DFT results

1. CNb₆P₂ (space group C2/m): SevenNet-l3i5 (machine-learned potential) cell volume per atom 15.5 A^3/atom
2. AgAuCsRbSSe (space group P1): PET-MAD-S 1.6 (machine-learned potential) cell volume per atom 37.1 A^3/atom
3. BC₃Nb₈ (space group C2/m): DFT-r2SCAN cell volume per atom 14.2 A^3/atom
4. potassium hexafluororhodate(IV) (space group P3̄m1): DFT-PBEsol cell volume per atom 14.5 A^3/atom
5. SrCa3Ge2O8 (space group Amm2): DFT-r2SCAN cell volume per atom 12.1 A^3/atom
6. BiSb3S6 (space group P21/m): DFT-PBEsol cell volume per atom 24.3 A^3/atom
7. Ag₆MgPd (space group Fmmm): EAM (force field) cell volume per atom 17.3 A^3/atom
8. C₆NbTi₅ (space group C2/m): DFT-PBEsol cell volume per atom 10.1 A^3/atom
9. GeSiO4 (space group I41md): rigid-ion Morse (force field) cell volume per atom 8.9 A^3/atom
10. AlTaTiW (space group F4̄3m): r2SCAN+SOC cell volume per atom 16.3 A^3/atom
11. TaMo2Se4S2 (space group Cm): rev-vdW-DF2 cell volume per atom 19.9 A^3/atom
12. Ge₃MoPd₂ (space group Pmc2₁): DFT-PBEsol cell volume per atom 15.5 A^3/atom